Simulation summary

HSE06@PBE gives beta-strontium carbodiimide a computed direct gap Eg,dir of 5.341 eV.
DFT-PBEsol gives cubic SnRhZrLi [F-43m, cubic] (-2.25% biaxial strain in the (001) plane, other dimensions held) a computed direct gap Eg,dir of 1.788 eV.
r2SCAN+D3(BJ) gives hexagonal CdHOBr [P6_3mc, hexagonal] a computed direct gap Eg,dir of 2.212 eV.
HISS+SOC predicts that monoclinic KRbAs2F8 [C2, monoclinic] has a computed direct gap Eg,dir of 7.119 eV.
DFT (r2SCAN) gives tetragonal ZnMg4O5 [I4/mmm, tetragonal] (+1.2% biaxial strain in the (001) plane) a computed direct gap Eg,dir of 4.404 eV.
DFT (LDA) gives tetragonal Sc2CdSe4 [P-42m, tetragonal] a computed direct gap Eg,dir of 1.707 eV.
DD-r2SCANH predicts that hexagonal LuScO3 [P-6m2, hexagonal] has a computed direct gap Eg,dir of 4.960 eV.
hybrid DFT (HSE06) gives monoclinic Pb4SrBaTe6 [C2/m, monoclinic] (-3.6% uniaxial strain along [010]) a computed direct gap Eg,dir of 1.877 eV.